DFT results

NaRhS2 in P-3m1 (+1% uniaxial strain along [11-20]) was studied in PBEsol, where its atomic volume equals 17.6 Å³/atom.